Simulation summary

## NdCuS2 in P21/c, Mn on Cu's site
r2SCAN with HSE06 band edges results
remark: 4f levels left out
charge-state transition level (+1/0) referenced to the VBM: 1.78 eV
donor ionization energy (+1/0): 0.29 eV